Simulation summary

According to HSE06 + Boltzmann transport with a constant mean free path, Mg₃Ru₂ (P4₁32) (r2SCAN-relaxed structure) (remark: the same calculation in r2SCAN missed its lab check; the mean Hall coefficient's sign depends on the scattering that is assumed) has an ordinary low-field Hall coefficient RH at 295 K (negative for electrons) of 4.26 ×10⁻¹⁰ m³/C.
At the rev-vdW-DF2 level, CH₂CCHC(CH₂)OH(ads) on Mo(111) (remark: this method missed its lab check) shows a chemisorption or physisorption energy (negative if bound) of -3.93 eV and an E_form (ref. CH₄(g), H₂O(g), H₂(g)) of 3.83 eV.
According to scalar-relativistic ωB97M-V, an isolated neutral Sr–Ba atom pair (energy: CM frame, scattering: classical, potential: repulsive part, state: lowest found) (remark: not checked against measurements) has a momentum-transfer cross section at 100 eV of 6.12 Å², a momentum-transfer cross section at 300 eV of 3.65 Å², a momentum-transfer cross section at 1000 eV of 1.91 Å² and a momentum-transfer cross section at 3000 eV of 1.01 Å².
According to binary-encounter-Bethe (BEB) theory on Hartree-Fock orbitals with an ωB97M-V threshold, gaseous Mg(iPr)Cl (name: chloro(isopropyl)magnesium) (remark: not checked against measurements) has an ionization rate constant Kiz for Maxwellian electrons at Te = 2 eV of 4.5e-16 m³/s, an ionization rate constant Kiz for Maxwellian electrons at Te = 3 eV of 3.4e-15 m³/s, an ionization rate constant Kiz for Maxwellian electrons at Te = 5 eV of 2.1e-14 m³/s and an ionization rate constant Kiz for Maxwellian electrons at Te = 10 eV of 1.1e-13 m³/s.
At the rev-vdW-DF2//r²SCAN+rVV10 level, acetone adsorbed on amorphous SiO2 with 4.1 OH per nm² (non-dissociative adsorption, θ = 0.69 nm⁻²) (remark: the same calculation in r2SCAN+rVV10 missed its lab check; one small patch, and a learned potential made the glass; the surface is metastable, as it has a lower form; at best metastable, as a reacted form is lower in r2SCAN+rVV10) shows an E_slab+ads − E_slab − E_ads,free of -1.14 eV.
At the rev-vdW-DF2 level, AlCl₃ on the bare iridium (111) surface (non-dissociative adsorption, θ = 0.98 nm⁻²) (remark: the same calculation in r2SCAN+rVV10 missed its lab check; counts from the monomer, though the vapour can be largely dimers) shows an E_slab+ads − E_slab − E_ads,free of -1.95 eV.
According to transition-state theory on CCSD(T)//PBE0-D3(BJ), the gas-phase reaction RuCp(allyl)(CO) + NH3 → RuCp(NH2)(CO) + propene (remark: not checked against measurements; the barrier from the reactants' complex may be much higher) has a log10 of the pseudo-first-order rate constant in s⁻¹ at 100 Pa of co-reactant and 200 °C of -10.0, a log10 of the pseudo-first-order rate constant in s⁻¹ at 100 Pa of co-reactant and 300 °C of -7.8 and a log10 of the pseudo-first-order rate constant in s⁻¹ at 100 Pa of co-reactant and 400 °C of -6.3.
At the HSE06 on r²SCAN+rVV10 geometries level, monoclinic HfO₂, space group P21/c, with La on 6.25% and Ta on 6.25% of cation sites (epitaxial constraint: polar phase (001), biaxial strain 0%, orientation of lowest energy for this phase, 1 SQS, Hf₂₈La₂Ta₂O₆₄) (remark: not checked against measurements) shows a computed band gap (counting any defect levels) of 5.24 eV.
At the DFT (r2SCAN) level, interstitial H in a-InGaZnO₄ cooled at a rate of 270 K ps⁻¹ (mean over O sites coordinated by 1 In and 2 Zn) (remark: a learned potential made the glass; not checked against measurements) shows a ΔE vs the average O site for the +1 charge state of -0.63 eV.
According to hybrid DFT (HSE06), F on N's site next to a vacancy of Ga in wurtzite GaN (P63mc) (charge +1, spin 1, about Cs symmetry, nucleus: Ga with 4 N at 1.93 to 1.94 Å, 1.93 Å from the atom with the most spin, mean of 2 alike) (remark: the ground state is unsure) has a ⁶⁹Ga nuclear quadrupole coupling eQV_zz/h of 6.91 MHz, a nuclear quadrupole coupling asymmetry η of 0.57, a N↑ − N↓ in the atom's Voronoi cell of -0.001 electrons, a l = 0 projected spin population in the atom's PAW sphere of -0.005 electrons, an integrated p spin density inside the atomic PAW sphere of -0.009 electrons and a d contribution to the site's PAW-sphere spin magnetisation of 0.010 electrons.
According to r²SCAN+rVV10, Ca and Hf co-doped wurtzite GaN (8.33% and 8.33% of cation sites, respectively) ((0001) growth plane, -2% biaxial strain, disorder represented by a single quasi-random Ga₄₀Ca₄Hf₄N₄₈ supercell) has an effective coordination number of Ga of 3.9, an average length of bonds to Ga of 1.936 Å, an effective coordination number of Ca of 4.0, an average length of bonds to Ca of 2.244 Å, an effective coordination number of Hf of 4.1 and an average length of bonds to Hf of 2.042 Å.
According to HSE06-D3(BJ)//r²SCAN+rVV10, the reaction O-[C4H12NSi]* + Ti(NMe2)4 → O-Ti(NMe2)3* + [C4H12NSi]NMe2* (Ti(NMe2)4 = tetrakis(dimethylamido)titanium) at a full inhibitor layer of bis(dimethylamino)dimethylsilane (bound by SiMe2(NMe2)2 + H* → SiC4H12N* + C2H7N; 2.0 per nm²) on amorphous TiO₂ surface with an OH density of 4.1 nm⁻² (1.46 nm² surface unit cell) (remark: not checked against measurements; one patch of a glass that a learned potential made) has an adsorbed-product state energy with respect to the isolated reactants of -0.41 eV.
According to PBEsol ΔSCF on r²SCAN+rVV10 geometries, a Mo atom (in Cl3MoO; bonded to O and 3 Cl, and to 3 Cu of the surface) of reacted MoOCl4 (split into Cl3MoO (on Cu) and Cl (on Cu)) on clean (111) surface of copper (adsorbed at a surface density of 1.14 × 10¹⁴ per cm²) (remark: not checked against measurements; other products may be lower; less sure for a transition metal in a compound) has a Mo 3d5/2 binding energy shift vs. gaseous MoOCl₄ (reference Mo bonded to O and 4 Cl) after adding the work function of the surface without the adsorbate of -5.68 eV.
At the r²SCAN+rVV10 level, dicobalt hexacarbonyl tert-butylacetylene adsorbed on β-Si3N4(0001) with 6.0 OH and 6.0 NH per nm² (coverage 0.67 per nm², intact) (remark: not checked against measurements; the surface is metastable, as it has a lower form) shows an E_slab+ads − E_slab − E_ads,free of -0.87 eV.
At the r²SCAN with half a core hole level, an O atom (neighbours Ga at 1.79 Å (which has 4 O), In at 2.09 Å (5 O), In at 2.10 Å (6 O)) in amorphous In-Ga-Zn oxide (In:Ga:Zn = 4:1:1) (defect-free, quenched sample 2, 1 eV broadening, energy scale calibrated to ZnO's measured peak) (remark: such values missed their lab check; a learned potential made the glass) shows an oxygen K-edge XAS onset (0.25 Mb cross-section threshold) of 532.18 eV, a spectral centroid Ec of the oxygen K-edge absorption in the range 528 to 548 eV of 539.13 eV, an O K-edge XAS peak position (1st of 3 peaks) of 535.0 eV, an absorption peak position E_peak at the O K edge (peak 2 of 3) of 538.8 eV and an energy position of peak 3 of 3 in the O K-edge absorption spectrum of 544.3 eV.
At the DD-r²SCAN level, the point defect Cd_{Si} in 4H-SiC (P6₃mc) (most stable geometry for each charge state) (remark: not checked against measurements) shows a relaxation volume in charge state 0 of 10.3 Å³, a strain derivative of the formation energy in charge state 0 under tensile biaxial strain in the (001) plane of -206 meV/% and a dE_f/dε (uniaxial stress ∥ [100], tensile ε > 0, q = 0) of -82 meV/%.